DFT results

* trigonal AcFeO6Cl [P312, trigonal]: r2SCAN formation energy per atom -1.18 eV per atom
* tetragonal MnNi2Sb [P4/mmm, tetragonal]: SOGGA11 (remark: doubtful: it includes the strain energy of another functional's geometry) formation energy per atom -0.15 eV per atom
* monoclinic Co2PtCu8 [C2/m, monoclinic]: PET-OMat-S (machine-learned potential) formation energy per atom 0.04 eV per atom
* tetragonal IrPt8 [I4/mmm, tetragonal]: AM05 (remark: doubtful: it includes the strain energy of another functional's geometry) formation energy per atom 0.04 eV per atom